Computed values

ordered CsNa1.5Li0.5Sb0.5As0.5 (Pm, No. 6) was studied in PBEsol+D3, where its computed smallest direct gap equals 0.502 eV.
SrBi2ZrO6 (R3, No. 146) (under 6 GPa pressure) was studied in HSE06, where its computed smallest direct gap equals 4.184 eV.